DFT results

[rev-vdW-DF2 with spin-orbit coupling] AbbA–CaaC–AbbA–BccB-stacked 4L GaS, atomic planes listed from the bottom, A/B/C for anions and a/b/c for cations (remark: not checked against measurements): share of the conduction band minimum on layer 1 from the bottom = 20 %, share of the conduction band minimum on layer 2 from the bottom = 32 %, share of the conduction band minimum on layer 3 from the bottom = 30 %, share of the conduction band minimum on layer 4 from the bottom = 18 %